DFT results

formula; space group; case; method; remark; result
GeSb2Se4; R-3m; under +1.5% of biaxial strain in the (0001) plane (on the ordered crystal's own axes); r2SCAN meta-GGA; -; density of states N(E) averaged over approximately EF ± 0.4 eV 0.394 states/eV per atom
SbNbS4; P-6m2, No. 187; Ti-on-Nb substitution (Ti_Nb), 1 out of 4; PBE+D3(BJ); -; "density of states N(E) averaged over approximately EF ± 0.4 eV 0.532 states/eV per atom; degree of spin polarisation around EF 0.89 %; total spin moment ms of the cell 1.607 μB; maximum site-projected spin moment 0.275 μB"
BiTaN2S; P-6m2, No. 187; Cd-on-Bi substitution (Cd_Bi), 1 out of 6; DFT-LDA; -; density of states N(E) averaged over approximately EF ± 0.4 eV 0.233 states/eV per atom
NbWSe2Te2; P3m1; I substituting for Te (site 1 of 4), 1 in 12; PBE+D3(BJ); doubtful: the average over energy may be far from the value at the Fermi level itself, and can even change the other way; density of states N(E) averaged over approximately EF ± 0.4 eV 0.473 states/eV per atom
selenium monosulfide (SeS); P4/mmm, No. 123; -; PW91; -; density of states N(E) averaged over approximately EF ± 0.4 eV 0.489 states/eV per atom
zirconium tantalum carbide ZrTa4C5; I4/m, No. 87; -; DFT (PBEsol); -; density of states N(E) averaged over approximately EF ± 0.4 eV 0.299 states/eV per atom
Ge9Sn2C; Cm; -; PBE+D3; -; density of states N(E) averaged over approximately EF ± 0.4 eV 0.074 states/eV per atom
cobalt nickel silicide Co2NiSi6; P-3m1, No. 164; In-on-Si substitution (In_Si) (next to 1 Co and 3 Ni), dopant: In, 4.17%; DFT-LDA; -; density of states N(E) averaged over approximately EF ± 0.4 eV 0.275 states/eV per atom
Na-Cu compound NaCu2; Fd-3m, No. 227; -; PBEsol+SOC; -; density of states N(E) averaged over approximately EF ± 0.4 eV 0.285 states/eV per atom
V-Al compound VAl; P4/mmm, No. 123; -; DFT (PBE); -; density of states N(E) averaged over approximately EF ± 0.4 eV 0.783 states/eV per atom
zirconium tantalum carbide ZrTaC2; R-3m, No. 166; neutral interstitial H (H_i), supercell of 28 atoms; DFT (PBE); -; density of states N(E) averaged over approximately EF ± 0.4 eV 0.270 states/eV per atom
tantalum molybdenum sulfide TaMo3S8; Pmm2, No. 25; P-on-S substitution (P_S) (site 1 of 4), 1 out of 16; PBE+D3(BJ); -; density of states N(E) averaged over approximately EF ± 0.4 eV 0.297 states/eV per atom